{"formula": "CoRhTe4", "sg": "P2_1/c", "xc": "DFT-r2SCAN", "site moments (Co) [μB]": 1.59, "site moments (Rh) [μB]": 0.19}
{"formula": "NpO2(SO4)", "sg": "P2_1/c", "xc": "DFT-r2SCAN", "magnetisation [T]": 0.095}
{"formula": "CoHf6Cl15", "sg": "Im-3m", "xc": "DFT-HSE06", "computed band gap [eV]": 2.09}
{"formula": "RbNpGeO5", "sg": "C2/c", "xc": "r²SCAN shifted to the HSE06 gap", "onset of direct absorption at 1 per μm [eV]": 3.31, "computed onset above band gap [eV]": 0.06, "onset of direct absorption at 10 per μm [eV]": 4.92, "direct absorption at 589 nm [per μm]": 0.00, "efficiency of an ideal solar cell 0.5 μm thick by direct absorption [%]": 1.9}
{"formula": "LiH2PO2", "sg": "C2/m", "xc": "DFT-HSE06", "computed least direct gap [eV]": 6.82, "computed band gap with spin-orbit coupling [eV]": 6.74}
{"formula": "ordered BaGa1.5Al2.5", "sg": "P-4m2", "xc": "DFT-r2SCAN", "mean Bader charge (Ba) [e]": 1.17, "mean Bader charge (Ga) [e]": -0.85, "mean Bader charge (Al) [e]": 0.04}
{"formula": "Ba2IrGaN", "sg": "P4/mmm", "xc": "r²SCAN+rVV10", "net moment [μB per atom]": 0.00}
{"formula": "TmCoSi", "sg": "Pnma", "xc": "DFT-r2SCAN", "states at the Fermi level per eV per atom of its element (Tm 5d)": 0.55, "states at the Fermi level per eV per atom of its element (Co 3d)": 0.79, "states at the Fermi level per eV per atom of its element (Si 3p)": 0.39}
{"formula": "InNb4Te8", "sg": "Imm2", "xc": "r²SCAN+rVV10 shifted to the HSE06 gap", "computed onset above band gap [eV]": 0.04, "onset of direct absorption at 10 per μm [eV]": 1.13, "direct absorption at 589 nm [per μm]": 16, "efficiency of an ideal solar cell 0.5 μm thick by direct absorption [%]": 18.2}
{"formula": "Rb2U2ZrSe6", "sg": "C2/m", "xc": "r²SCAN+rVV10", "states at the Fermi level per eV per atom of its element (U 6d)": 0.053, "states at the Fermi level per eV per atom of its element (U 5f)": 0.34, "states at the Fermi level per eV per atom of its element (Zr 4d)": 0.11, "states at the Fermi level per eV per atom of its element (Se 4p)": 0.023}
{"formula": "NaCdVCl6", "sg": "P-31c", "xc": "DFT-HSE06", "computed band gap [eV]": 2.99}
{"formula": "Ba4Co6F19", "sg": "C2", "xc": "r²SCAN+U", "mean Bader basin volume (Ba) [Å³]": 23.4, "mean Bader basin volume (Co) [Å³]": 9.6, "mean Bader basin volume (F) [Å³]": 13.9}